Calculations on the reaction O-SnMe3* + NH3 → O-SnMe2(NH2)* + CH4 (co-reactant's ligand exchange; following O-H* + SnMe4 → O-SnMe3* + CH4; the grafted Sn is bonded to one O of the surface) on hydroxylated α-cristobalite SiO2(101) (single silanols, 4.9 OH/nm²) (periodic cell with a 1.63 nm² cross section) with rev-vdW-DF2//r2SCAN+rVV10 (remark: r2SCAN+rVV10 missed its lab check on barriers; a higher saddle may lie on the way) yield a reaction barrier with respect to the adsorbed initial state of 1.59 eV, a relative energy of the TS (separated reactants = 0) of 0.94 eV and a back-reaction barrier, largest climb from a minimum to a saddle point of 1.63 eV.